First-principles data

Crystal  Space group  Case  Theory  Defect formation energy [eV]
InAlPSb  Pmm2  neutral P-on-In antisite (site 2 of 3), 24-atom cell, from the pure elements  MACE-MPA-0 (machine-learned potential)  1.36